First-principles data

1. monoclinic hafnium oxide, Cu substituting for Hf (Cu_{Hf}), charge 0, spin 1/2, about C1 symmetry, nucleus: Hf with 7 O at 2.04 to 2.25 Å, 3.49 Å from the atom with the most spin: r2SCAN on HSE06 geometries (remark: hardly checked against measurements for such a metal; a lower, rearranged state exists; the isotropic part lacks core polarization) ¹⁷⁷Hf Fermi contact hyperfine interaction -6.64 MHz, ¹⁷⁷Hf anisotropic hyperfine parameter b (A∥ = a + 2b) 0.35 MHz